Simulation summary

Si,Ti-codoped polar orthorhombic HfO$_{2}$ (Pca2₁) with 6.25% Si and 6.25% Ti on the cation sites, 0 GPa, one Hf$_{28}$Si$_{2}$Ti$_{2}$O$_{64}$ quasirandom supercell, spatially uniform +P to −P switching, cross-plane oxygen motion through Pbcm by r²SCAN+rVV10 (remark: the polar phase is strongly distorted) → mean anion–cation relative displacement 0.908 Å, path-averaged effective charge of an anion -2.04 e